{"compound": "Ag", "space_group": "Fm-3m, no. 225", "system": "indium replacing silver at the pure edge (1/2)⟨110⟩ dislocation, dislocation with b = 1/2⟨110⟩ lying along ⟨112⟩ in the (111) slip plane, defect–image distance 9.9 Å along the line", "method": "PBEsol", "distance from In to its nearest atom (at the core) [Å]": 2.81, "Löwdin charge of In (at the core) [e]": -1.24, "distance of its best site from the core's centre [Å]": 4.8, "excess Voronoi volume of its best site in the clean core [%]": 5.6}